Calculated properties

## Cd2GeS4 (I-4)
PET-MAD-S 1.6 (machine-learned potential) results
lowest zone-center optical phonon frequency (negative if imaginary): 62.87 cm-1

## SiSO (I2_12_12_1)
r2SCAN results
remark: doubtful: the cell and its end members may not have kept one structure
mixing energy relative to SiS2 and SiO2 in the I-42d structure: 97.96 meV per atom

## SrFePtP2 (I-4m2)
r2SCAN results
V/N: 17.9 Å3/atom

## SrAgZnGa (R3m)
r2SCAN results
ρ(300 K): 29.9 μΩ-cm